Computed values

* SiH4 on GaN(0001) terminated by a 3:1 mix of OH and H2O on the top Ga atoms, coverage 0.95 per nm², intact: r2SCAN+rVV10 (remark: the slab has an unscreened polarization field; the surface is metastable, as it has a lower form; at best metastable, as a reacted form is lower in r2SCAN+rVV10) shortest non-bonded adsorbate Si to surface O distance 3.13 Å, largest Δd(Si-H) on adsorption 0.003 Å
* monoclinic Ga2O3, arsenic-for-oxygen substitution, on the O site with 3 Ga neighbours at a mean 1.91 Å, net spin 0 μB at charge +1 and 1 μB at charge 0, in a metastable form at charge +1: HSE06 (remark: a lower electronic state was found; one charge is never the lowest (negative U); such values missed their lab check) reorganization energy in charge state +1, from the optimized geometry of charge state 0 1.72 eV
* NH2/H-terminated AlN(10-10) (one NH2 on each top-layer Al, one H on each top-layer N), Cl atom (in Cl3Hf; bonded to Hf; accepting an H bond from N; one of 3 alike) of the adsorbed product of the step N-H* + HfCl4 → N-HfCl3* + HCl, coverage 1.08 per nm²: PBEsol ΔSCF on r2SCAN+rVV10 geometries (remark: not checked against measurements; the product may have lower forms) Cl 2p3/2 core-level shift (CLS) from the line of Cl bound to Hf in gas-phase HfCl4 -3.39 eV
* diamond cubic Si [Fd-3m], Ga on Si's site next to interstitial Li, charge 0, atom: Li with 1 Ga at 2.39 Å and 9 Si at 2.48 to 2.79 Å, part of the defect: HSE06 ΔSCF on r2SCAN geometries (remark: such values missed their lab check, which had only other elements; one k-point can split like atoms by about 0.3 eV) Li 1s binding energy minus that of interstitial lithium in charge state +1 -0.53 eV
* wurtzite GaN with Gd on 33.3% of the cation sites, (0001) film at -3% biaxial strain, one quasi-random Ga32Gd16N48 cell: r2SCAN (remark: not checked against measurements) square of the thickness-mode electromechanical coupling factor k_t 1.2 %
* water-solvated cation C4H8NO4⁺, singlet, protonated at amine N and carboxyl O ×2; ligand, in any protonation state: iminodiacetate: B3LYP-D4/C-PCM with 12 explicit outer waters ⟨n_HB⟩ donated to outer-shell waters 4, average hydrogen-bond number ⟨N_HB⟩ (donor: outer waters, acceptor: solute) 2.7
* β-Si3N4 [P63/m], Cr on Si's site, charge -2, spin 2, about Cs symmetry, nucleus: N with 2 Si at 1.65 to 1.66 Å and 1 Cr at 1.94 Å, 1.94 Å from the atom with the most spin: HSE06 (remark: the sign means little, as η is near 1) quadrupolar coupling constant C_Q for nitrogen-14 1.39 MHz, quadrupole asymmetry parameter 0.95
* monoclinic HfO2 [P21/c], Tc on Hf's site, net spin 1 μB at charge -2 and 0 μB at charge -3: HISS (remark: one charge is never the lowest (negative U); a lower electronic state was found; such values missed their lab check) reorganization energy in charge state -2, from the optimized geometry of charge state -3 1.72 eV, reorganization energy in charge state -3, from the optimized geometry of charge state -2 1.32 eV